## LaYO2H2 (P4/nmm)
PW91 results
remark: doubtful: it includes the strain energy of another functional's geometry
energy of mixing from LaOH and YOH in the P4/nmm structure: 19.94 meV/atom